{"formula": "CHf4N2", "sg": "I4/mmm", "xc": "PET-MAD-S 1.6 (machine-learned potential)", "remark": "without LO-TO splitting", "highest zone-center phonon [cm⁻¹]": 639}
{"formula": "ordered Ga0.5Al0.5P", "sg": "P-4m2", "xc": "DFT (PBEsol)", "remark": "without LO-TO splitting", "highest zone-center phonon [cm⁻¹]": 434}
{"formula": "cubic perovskite cesium cadmium fluoride", "sg": "Pm-3m", "case": "+1% equibiaxial strain in (001)", "xc": "DFT (PBEsol)", "remark": "without LO-TO splitting", "highest zone-center phonon [cm⁻¹]": 389}
{"formula": "B3N2P", "sg": "I-4m2", "xc": "MACE-MPA-0+D3(BJ) (machine-learned potential)", "remark": "doubtful: it relaxed to a cell whose proportions differ from the given one's by over 8%; without LO-TO splitting", "highest zone-center phonon [cm⁻¹]": 767}